With r²SCAN molecular dynamics, we obtain for the recoil ejection of W from the surface of initially bare W(110), then modified (added H: 3.5 per nm²) (kick along the outward normal to the W atom, which has 10 W-W and 1 W-H bonds to the surface and lies 1.06 Å below the highest atom, 0.85 nm² cell at 0 K, one trajectory after a recoil of 11.21 eV) an upward displacement of the W atom at 16.19 fs of 0.54 Å, an upward displacement of the W atom at 31.59 fs of 1.02 Å, an upward displacement of the W atom at 49.19 fs of 1.52 Å, an upward displacement of the W atom at 68.99 fs of 2.00 Å, an upward displacement of the W atom at 94.83 fs of 2.53 Å and an upward displacement of the W atom at 124.83 fs of 3.02 Å.